DFT results

When SrPbSn2O6 (Imm2) is calculated with MACE-MPA-0 (machine-learned potential), the formation energy is -1.97 eV/atom.
We ran r²SCAN on BaLaCu2Ge2 (P4mm) and found that its c-axis resistivity–mean free path product is 310.5 10⁻¹⁶ Ω m².
When ScGaAlN3 (Imm2) (uniaxial [010] strain of -0.75%) is calculated with GGA-PBEsol, the atomic volume is 9.7 A^3/atom.
When Ca3PbGa4O10 (P1) is calculated with r²SCAN, the K0 is 139 GPa.
When Pb4STe3 (R3m) is calculated with r²SCAN, the calculated density is 6.041 g cm⁻³, the ⟨dNN⟩ is 2.960 Å, the unit-cell edge length a is 4.342 Å, the lattice parameter c is 62.80 Å and the average distance from the Pb site to its 4 nearest neighbors is 3.138 Å.
When Ti3Pt3Sn2Si (P3m1) is calculated with r²SCAN, the calculated bandgap energy is 0.95 eV.
When Ta3W2Co (P4/mmm) is calculated with r²SCAN, the near-Fermi-level density of states (DOS, window half-width ≈ 0.2 eV) is 0.753 states/eV per atom.
When CuAuCdSiTe4 (I-4) is calculated with optB88-vdW, the atomic volume is 30.8 A^3/atom.
We ran SG4 on Ti3Ni3InGa2 (Amm2) and found that its atomic volume is 14.2 A^3/atom.
We ran r²SCAN on CsAgO2 (C2/c) and found that its atomic volume is 24.6 A^3/atom.
We ran LDA on TiRuAl2 (F-43m) (biaxially strained by +1.2% in the (001) plane) and found that its calculated lowest direct bandgap is 0.460 eV.
We ran r²SCAN on Mg2Zn2Se3Te (Cm) and found that its calculated density is 4.340 g cm⁻³, its ⟨dNN⟩ is 2.508 Å, its unit-cell edge length a is 13.90 Å, its b-axis length is 4.195 Å, its lattice parameter c is 7.252 Å and its cell angle beta (conventional cell) is 100.1 deg.